HSE06 on r2SCAN+rVV10 geometries run on free-standing (010) slab of polar orthorhombic (Pca21) ZrO2 with 6 cation layers, polarization along c, NH3 adsorbed on both sides, 2 per side per 27 Å² surface cell (remark: not checked against measurements) finished: surface energy (mean of both faces, relative to the crystal and free NH3 at 0 K) = 0.57 J/m2, energy relative to the bulk monoclinic (P21/c) phase and free NH3 at 0 K = 222.5 meV per cation
PBEsol run on cobalt [Fm-3m], (335) facet, off-cut from (111), not reconstructed (remark: not checked against measurements) finished: surface energy = 2.81 J/m2; vs expt.: Co (Fm-3m): mean surface energy = 1.95 J/m² (solid at melting point)
r2SCAN+rVV10 run on vacuum-separated Hf0.5Zr0.5O2 (101) slab containing 3 cation planes and constructed from the tetragonal structure (space group P42/nmc), Miller indices referred to a 3.6 × 3.6 × 5.2 Å cell, alternating Hf and Zr planes, 4 O each replaced by 2 F per surface per 45 Å² cell (remark: not checked against measurements; it may have no barrier to the lower form; only metastable) finished: surface energy (mean of both faces, relative to the crystal and free HF and H2O at 0 K) = -0.70 J/m2, energy relative to the bulk monoclinic (P21/c) phase and free HF and H2O at 0 K = -235.6 meV per cation, energy above the lowest structure found for this film = 178 meV per cation, magnitude of the difference between its faces' vacuum levels = 0.05 eV